Simulation summary

| compound | system | method | remark | result |
|---|---|---|---|---|
| a free-standing (011) film of 8 cation layers cut from polar orthorhombic (Pca21) ZrO2 | polar axis c, with 1 HCl taken up on each face per 38 Å² cell | r²SCAN+rVV10 | not checked against measurements; includes the effect of the field from its faces' net charge; it may have no barrier to the lower form; rough, as the bare film leaves this phase; only metastable | average adsorption energy E_ads per HCl molecule, referenced to the clean slab (negative if favourable) -1.537 eV |
| freestanding (001)-oriented Hf0.5Zr0.5O2 thin film 2 cation layers thick, cut from the ferroelectric orthorhombic Pca2_1 phase | polar axis ∥ c, alternating Hf/Zr planes, 2 × (O → 2 F) per face per 26 Å², +/− faces from as-cut P | one-shot HSE06 on r²SCAN+rVV10 orbitals and geometries | not checked against measurements; the film left that phase as it relaxed, and what it became depends on the search; rough, as the bare film leaves this phase | reaction energy relative to the bare film per O replaced by 2 F, consuming HF and releasing H2O (negative if favorable) -2.201 eV |
| vacuum-separated HfO2 (110) slab containing 6 cation planes and constructed from the tetragonal structure (space group P42/nmc) | indices for (a, b, c) = (3.6, 3.6, 5.2) Å, 4 H2O(ads) per 26 Å² on each side | PBEsol on r²SCAN+rVV10 geometries | the same calculation in r2SCAN+rVV10 missed its lab check; the bare film was held to its symmetry | average adsorption energy E_ads per H2O molecule, referenced to the clean slab (negative if favourable) -1.274 eV |